* pristine Co(0001), Xe atom (no bond to the surface) of reacted XeF2 (split into Xe (with no bond to the surface) and 2 × F (on Co)), adsorbed at a surface density of 1.19 × 10¹⁴ per cm²: r²SCAN ΔSCF on r²SCAN+rVV10 geometries (remark: its lab check passed, but had no case like this; other products may be lower) binding energy Eb of the xenon 3d5/2 level with respect to the Fermi energy after calibration to one experimental line 669.97 eV
* bare, unpassivated (110) RuAl, Xe atom (bonded to Ru of the surface) of reacted XeF2 (split into Xe (on Ru), F (on Al) and F (on Al and Ru)), adsorbed at a surface density of 1.00 × 10¹⁴ per cm²: PBEsol ΔSCF on r²SCAN+rVV10 geometries (remark: its lab check passed, but had no case like this; other products may be lower) binding energy Eb of the xenon 3d5/2 level with respect to the Fermi energy after calibration to one experimental line 670.13 eV